Calculated properties

* Mo₃VTe₈ (P6̄m2, No. 187), neutral antisite vanadium on the tellurium sublattice (site 1 of 4), 36 atoms per supercell: r²SCAN net spin magnetisation per cell 4 μB, highest spin moment of any atom 1.514 μB
* NbVI₆ (P3̄1m, No. 162), neutral antisite niobium on the iodine sublattice, 24 atoms per supercell: r2SCAN+rVV10 net spin magnetisation per cell 6 μB, highest spin moment of any atom 2.640 μB
* LaScNiS₃ (P2₁/m, No. 11), neutral sulfur vacancy (6-fold site), 24 atoms per supercell: HSE06 (remark: doubtful) net spin magnetisation per cell 0.500 μB, highest spin moment of any atom 0.230 μB
* MoO₃-II (P2₁/m, No. 11), tin at the molybdenum position, 1 out of 8: r²SCAN net spin magnetisation per cell 2 μB, highest spin moment of any atom 0.860 μB
* wurtzite ZnSe, silver at the zinc position, 1 out of 18: DD-RSH-CAM (remark: doubtful) net spin magnetisation per cell 1 μB
* Ni₂SiO₄ (Fd3̄m, No. 227), carbon at the oxygen position, doped with 12.5% carbon: HLE17 net spin magnetisation per cell 5.99 μB, highest spin moment of any atom 1.609 μB
* ZnSiO₃ (Ibam, No. 72), cobalt at the zinc position, 1 out of 8: r2SCAN+rVV10 net spin magnetisation per cell 3 μB, highest spin moment of any atom 2.547 μB
* Ruddlesden-Popper Ba2ZrO4 (I4/mmm), Sc substituting for Zr, 1 in 5: r2SCAN+D3(BJ) net spin magnetisation per cell 0.989 μB, highest spin moment of any atom 0.188 μB
* ZrGe₂N₄ (R3m, No. 160), iron at the germanium position (3-fold site), 1 out of 8: TPSS net spin magnetisation per cell 3.999 μB, highest spin moment of any atom 3.140 μB
* CrAsSe (Pca2₁, No. 29), neutral antisite chromium on the selenium sublattice, 24 atoms per supercell: GGA-PBEsol (remark: doubtful) net spin magnetisation per cell 20.01 μB, highest spin moment of any atom 3.115 μB
* Mg₃Cd₂Zn₂O₇ (Cm, No. 8), copper at the magnesium position (site 3 of 3), 1 out of 9: r2SCAN+D3(BJ) net spin magnetisation per cell 1 μB, highest spin moment of any atom 0.664 μB
* FeCoSn₄ (I422, No. 97), neutral tin vacancy, 24 atoms per supercell: HSE06 (remark: doubtful) net spin magnetisation per cell 16.78 μB
* CsB3H8 (Cmcm), Si substituting for B (5-fold site), 1 in 18: r²SCAN net spin magnetisation per cell 1 μB, highest spin moment of any atom 0.062 μB
* cubic CaSiO₃ perovskite (Pm3̄m, No. 221), niobium at the calcium position, 1 out of 8: r²SCAN net spin magnetisation per cell 3 μB, highest spin moment of any atom 2.198 μB
* BiSeBr, neutral bromine vacancy in a sheet, 36 atoms per supercell: r²SCAN net spin magnetisation per cell 1 μB
* CuAs₃O₈ (C2/m, No. 12), germanium at the arsenic position (6-fold site), 1 out of 12: r²SCAN net spin magnetisation per cell 1.071 μB, highest spin moment of any atom 0.251 μB